Within SOGGA11, Ti3Ni2In (P4/mmm) is found to have a density of states within about 0.4 eV of the Fermi level of 1.288 states/eV per atom. Within SCAN+rVV10, hcp Ca (P63/mmc) is found to have a density of states within about 0.4 eV of the Fermi level of 1.345 states/eV per atom. tetragonal HfZrPt₄Ni₂ (I4/mmm, no. 139) was studied in LAK, where its density of states within about 0.4 eV of the Fermi level equals 0.286 states/eV per atom. monoclinic InGaY₄Sb₆ (Cm, no. 8) was studied in r2SCAN meta-GGA, where its density of states within about 0.4 eV of the Fermi level equals 0.173 states/eV per atom. Within optB86b-vdW, Ge2Si3C2 (R3m) (at 6 GPa) is found to have a density of states within about 0.4 eV of the Fermi level of 0.157 states/eV per atom. Within DFT (PBEsol), hexagonal SrCo₂Al₉ (P6/mmm, no. 191) is found to have a density of states within about 0.4 eV of the Fermi level of 0.204 states/eV per atom. monoclinic Hf₂ZrTaTi₈ (C2/m, no. 12) was studied in r2SCAN meta-GGA, where its density of states within about 0.4 eV of the Fermi level equals 1.057 states/eV per atom, its highest zone-centre vibration of the computed cell equals 273.3 cm⁻¹ and its energy of mixing from HfZrTi4 and HfTaTi4 in the Immm structure equals 4.054 meV/atom. Within r2SCAN meta-GGA, Nb2Mo5W (I4/mmm) is found to have a density of states within about 0.4 eV of the Fermi level of 0.488 states/eV per atom, a highest zone-centre vibration of the computed cell of 275.0 cm⁻¹ and an energy of mixing from NbW3 and NbMo3 in the P4/mmm structure of -11.82 meV/atom. Within vdW-DF3-opt1, Ag4SiGeS6 (Cm) is found to have a density of states within about 0.4 eV of the Fermi level of 0.104 states/eV per atom. Within TM, NbNiGe (P4/nmm) is found to have a density of states within about 0.4 eV of the Fermi level of 0.733 states/eV per atom. Within HSE06 hybrid DFT, Ti6MoWGe4 (C2/m) is found to have a density of states within about 0.4 eV of the Fermi level of 0.556 states/eV per atom. monoclinic Sc₃HfZr₂Ni₆ (C2/m, no. 12) was studied in r2SCAN meta-GGA (remark: doubtful: the cells may differ in a second way, such as a distortion that only some of them made, so their differences needn't come from the stated change), where its density of states within about 0.4 eV of the Fermi level equals 0.784 states/eV per atom and its highest zone-centre vibration of the computed cell equals 242.1 cm⁻¹. monoclinic Y₃Zn₂CdIn₆ (C2/m, no. 12) (uniaxial strain ∥ [010]: +1%) was studied in SOGGA11, where its density of states within about 0.4 eV of the Fermi level equals 0.401 states/eV per atom, its energy relative to the unstrained cell equals 0.267 meV/atom and its uniaxial stress, positive in tension equals 0.798 GPa. LaYMgAl (Imm2) was studied in DFT (PBEsol), where its density of states within about 0.4 eV of the Fermi level equals 0.711 states/eV per atom and its highest zone-centre vibration of the computed cell equals 229.6 cm⁻¹. Within DFT (PBEsol), trigonal NbSi₅C₄Ge₂ (P3m1, no. 156) is found to have a density of states within about 0.4 eV of the Fermi level of 0.310 states/eV per atom. orthorhombic Au₃Ag (Pmm2, no. 25) was studied in DFT-LDA, where its density of states within about 0.4 eV of the Fermi level equals 0.279 states/eV per atom. Within r2SCAN meta-GGA, cubic Ba₃SrMg₄ (Im3̄m, no. 229) is found to have a density of states within about 0.4 eV of the Fermi level of 0.920 states/eV per atom, a shear modulus (Hill average) of 10.73 GPa, a Young's modulus (Hill average) of 26.72 GPa, a highest zone-centre vibration of the computed cell of 160.4 cm⁻¹, an energy of mixing from BaMg and SrMg in the Pmma structure of 6.639 meV/atom and a Poisson's ratio (Hill average) of 0.245. monoclinic Hf₃Zn₂CdGa₆ (C2/m, no. 12) was studied in DFT (PBEsol), where its density of states within about 0.4 eV of the Fermi level equals 0.291 states/eV per atom, its shear modulus (Hill average) equals 63.98 GPa, its Young's modulus (Hill average) equals 161.2 GPa, its highest zone-centre vibration of the computed cell equals 214.3 cm⁻¹, its energy of mixing from HfZnGa2 and HfCdGa2 in the P4/mmm structure equals 9.113 meV/atom and its Poisson's ratio (Hill average) equals 0.260. orthorhombic Mo₂Ru₂CoIrSi₆ (Fmm2, no. 42) (strained +1.2% in shear between [010] and [001]) was studied in HSE06 hybrid DFT, where its density of states within about 0.4 eV of the Fermi level equals 0.326 states/eV per atom, its energy relative to the unstrained cell equals 0.202 meV/atom and its shear stress equals 0.372 GPa. Within MVS, tetragonal FeCoNi₂ (P4/mmm, no. 123) is found to have a density of states within about 0.4 eV of the Fermi level of 0.694 states/eV per atom, a spin polarisation near the Fermi level of -65.54 % and a largest spin moment on one atom of 2.979 μB. monoclinic Y₄Si₃Ge₅ (C2, no. 5) was studied in HSE06 hybrid DFT, where its density of states within about 0.4 eV of the Fermi level equals 0.303 states/eV per atom, its highest zone-centre vibration of the computed cell equals 340.7 cm⁻¹ and its energy of mixing from YSi2 and YGe2 in the I41/amd structure equals 20.94 meV/atom. triclinic TaNbW₂Mo₈ (P1̄, no. 2) (biaxial ε∥ = -1.2%, (100) plane) was studied in DFT (PBEsol), where its density of states within about 0.4 eV of the Fermi level equals 0.515 states/eV per atom, its energy relative to the unstrained cell equals 6.408 meV/atom and its mean in-plane stress, positive in tension equals -5.352 GPa. Within optB86b-vdW, CrAu3 (Pm-3m) (remark: not the ground state) is found to have a density of states within about 0.4 eV of the Fermi level of 0.469 states/eV per atom and a largest spin moment on one atom of 3.777 μB. Within HSE06 hybrid DFT, monoclinic ZrMg₅ (P2/m, no. 10) is found to have a density of states within about 0.4 eV of the Fermi level of 0.508 states/eV per atom and a highest zone-centre vibration of the computed cell of 274.7 cm⁻¹. Within HISS, tetragonal Sc₂TiZnN (P4/mmm, no. 123) is found to have a density of states within about 0.4 eV of the Fermi level of 0.332 states/eV per atom. Within DFT-LDA, monoclinic GeTe₂ (P2₁/c, no. 14) (at p = 3 GPa) is found to have a density of states within about 0.4 eV of the Fermi level of 0.296 states/eV per atom. orthorhombic Ti₄Ta₄SiGe₃ (Amm2, no. 38) (biaxial ε∥ = +2.4%, (100) plane) was studied in r2SCAN meta-GGA, where its density of states within about 0.4 eV of the Fermi level equals 0.577 states/eV per atom, its energy relative to the unstrained cell equals 22.27 meV/atom and its mean in-plane stress, positive in tension equals 8.418 GPa. Within DFT (PBEsol), NbPdGa (Fmm2) is found to have a density of states within about 0.4 eV of the Fermi level of 0.410 states/eV per atom. monoclinic W₂SnSe₄STe (Cm, no. 8) was studied in rVV10, where its density of states within about 0.4 eV of the Fermi level equals 0.357 states/eV per atom. monoclinic CaZrSb₂ (Cm, no. 8) was studied in r²SCAN+rVV10, where its density of states within about 0.4 eV of the Fermi level equals 0.292 states/eV per atom. Within vdW-DF3-opt1, ScIrCoAl (I-4m2) is found to have a density of states within about 0.4 eV of the Fermi level of 0.325 states/eV per atom. Within HSE06+D3(BJ), NbS2 (Cm) is found to have a density of states within about 0.4 eV of the Fermi level of 0.595 states/eV per atom.